DFT results

formula	symmetry	system	method	remark	avg. 1NN radial relaxation around the defect (+ outward, − inward) [angstrom]	max. displacement of host atoms [angstrom]
rhombohedral Fe7Ni	R-3m, #166	neutral V_Fe (site 1 of 4), 32-atom cell	GGA-PBEsol	-	-0.058	0.061
Hf2TaS2Se4	P3m1	neutral Ta-on-Hf antisite (next to 3 S and 3 Se), 36-atom cell	r2SCAN+D3(BJ)	-	-0.046	0.067
monoclinic SrYBS4	P21/m, #11	neutral V_B, 28-atom cell	r²SCAN	-	-0.031	0.466
hexagonal CaZnPH	P63mc, #186	neutral V_H, 32-atom cell	r²SCAN	-	-0.059	0.059
In3Al5PAs7	Cm	neutral Al-on-As antisite (site 7 of 7), 48-atom cell	r²SCAN	-	0.100	0.174
rhombohedral La2CoSi	R3m, #160	neutral V_Si, 28-atom cell	r²SCAN	-	0.174	0.177
tetragonal MgZr2Sn	I4/mmm, #139	neutral Zr_Mg, 36-atom cell	r²SCAN	-	-0.016	0.037
hexagonal FeRhNi6	P-6m2, #187	neutral V_Ni (site 2 of 2), 24-atom cell	r²SCAN	-	-0.022	0.070
monoclinic K2H6CoP2O8	C2/m, #12	neutral V_H (next to 1 O), 38-atom cell	r²SCAN	-	0.200	0.781
TiWRh3Co3	P-4m2	neutral Rh-on-Ti antisite, 32-atom cell	r²SCAN	-	-0.008	0.016
rhombohedral BaTiH4	R-3m, #166	neutral V_H (9-fold site), 42-atom cell	r²SCAN	doubtful: the cells may differ in a second way, such as a distortion that only some of them made, so their differences needn't come from the stated change	0.143	0.600
tetragonal Rh5AuIn4	P4/mmm, #123	neutral V_Au, 40-atom cell	r²SCAN	-	-0.066	0.127
Ga2Al2AsSb3	Pmm2	neutral As-on-Ga antisite (next to 2 As and 2 Sb), 32-atom cell	r²SCAN	-	0.113	0.253
hexagonal Ni2InBi	P-6m2, #187	neutral In_Bi (site 1 of 2), 36-atom cell	r²SCAN	-	-0.027	0.071
monoclinic ordered In0.6Al0.4As0.2Sb0.8	C2, #5	neutral V_Sb (next to 2 Al and 2 In), 30-atom cell	r²SCAN	-	-0.253	0.828
Hf2Ta2S5Se3	P3m1	neutral Se vacancy (site 1 of 3), 36-atom cell	r2SCAN+D3(BJ)	doubtful: the cell's symmetry or starting geometry may have kept it from a lower structure	0.242	0.266